DFT results

Task: estimate the a tunnelling model on r2SCAN (VASP, relaxed) result for Ga for Si in the film (site 8, with 7 Ti and 2 Si as neighbours) at a contact of amorphous Ti0.50Si0.50 on Si, sample 23.
Answer: log₁₀[ρc/(Ω cm²)] -8.89

Q: What does r2SCAN give for Se substituting for Ge in plane 1 at the interface of amorphous Ti0.33(Si,Ge)0.67 on Si0.5Ge0.5 (site 3, with 1 Ti, 2 Ge and 1 Si neighbors, sample 2)?
A: The volume increase due to the dopant is 4.23 Å^3, the remaining energy difference once the dopant is removed is -0.00047 eV and the magnitude of the residual volume change ΔV_res after dopant removal is 0.11 Å^3.

Task: estimate the PET-MAD (a learned potential) result for a Σ9(221) grain boundary in Cu with C in hole 1 and C in hole 3 and O for its roomy atom, in a 2-fold cell.
Answer: segregation energy normalised per defect -0.679 eV, grain boundary excess energy 0.0247 J m-2 and grain boundary expansion 0.740 Å

Task: estimate the PET-MAD (a learned potential) result for the Ru (10-15) GB with C at interstitial site 2 and with C and S at the large- and small-volume substitutional sites respectively.
Answer: segregation energy normalised per defect -0.599 eV and grain boundary expansion 0.955 Å

Q: What does HSE06+SOC give for Se substituting for Si in plane 2 (site 1, 4 Si neighbors) at the a-Ti0.50Si0.50/Si interface, sample 19?
A: The segregation energy with respect to a bulk site is -2.15 eV and the ΦBn shift is -0.299 eV.

Task: estimate the PET-MAD (a learned potential) result for a Σ13(320) GB in Mo with B_i (site 1) + B_i (site 2).
Answer: segregation energy normalised per defect -2.50 eV, grain boundary excess energy -0.549 J m-2 and grain boundary expansion 0.332 Å

Task: estimate the PET-MAD (a learned potential) result for a rough Si(001)/SiO2 interface with N hopping via Si³⁺-O-Si³⁺ (site 21, θ(Si-O-Si) = 146°).
Answer: E_f (relative to the atom in c-Si) 2.86 eV and activation barrier Ea for the diffusion jump 0.0400 eV

Task: estimate the PET-MAD (a learned potential) result for the Σ3(112) grain boundary of iridium with solute O in interstice 1.
Answer: segregation energy normalised per defect -1.57 eV and grain boundary expansion 0.564 Å

Task: estimate the OrbMol (a learned potential, on PBE0 structures) result for the insertion of GaCl into the H3Si–PH2 bond.
Answer: complex binding energy 17.26 kJ mol⁻¹ and reaction energy E_rxn -33.94 kJ mol⁻¹

Q: What does PET-MAD (a learned potential) give for the Mo Σ5(310) GB with interstitial S (site 1) and substitutional S (compressed site)?
A: The segregation energy normalised per defect is -1.93 eV and the grain boundary expansion is 1.76 Å.

Q: What does BEEF-vdW (VASP, free layers: 2, layers: 6) give for the rhodium (111) surface with adsorbed O atoms?
A: The adsorption energy ΔE_O at θ = 1/4 ML is -1.81 eV, the incremental adsorption energy of O from 1/4 to 1/2 ML coverage is -1.40 eV, the ΔWF at 1/4 ML coverage is 0.58 eV and the perpendicular O–substrate stretch at θ = 1/4 ML is 452 cm⁻¹.

Task: estimate the r2SCAN (our DFT code, on a learned potential's structure) result for the Si-doped W Σ13(510) GB (Si_i at site 1 + Si_W at the tight site).
Answer: resistance-area product 2.073 fΩ m²

Q: What does r2SCAN (our DFT code, relaxing) give for a (10-12) ruthenium grain boundary with the atom at the spacious site removed?
A: The segregation energy normalised per defect is -0.423 eV, the grain boundary expansion is 0.896 Å and the resistance-area product is 0.8449 fΩ m².

Task: estimate the PET-MAD (a learned potential) result for a Σ17(410) grain boundary in Cu with O in hole 1.
Answer: segregation energy normalised per defect -1.03 eV, grain boundary excess energy 0.331 J m-2 and grain boundary expansion 0.580 Å

Q: What does r2SCAN (VASP, relaxed, spin orbit: False) give for Si0.5Ge0.5 contacted by amorphous Ti0.50(Si,Ge)0.50 with antimony substituted for germanium at site 4 of the film (adjacent to 1 Ti, 3 Ge and 1 Si, wide sample 8)?
A: The segregation energy with respect to a bulk site is -1.43 eV, the ΦBn shift is -0.0462 eV and the volume increase due to the dopant is 8.77 Å^3.

Task: estimate the PET-MAD (a learned potential) result for the Al jump across Si(II)-O-Si(IV) bridge no. 21 (bond angle 150°) in model B of the SiO2/Si(001) interface at an applied strain of -1.2%.
Answer: reaction energy of the hop 0.773 eV and activation barrier Ea for the diffusion jump 1.06 eV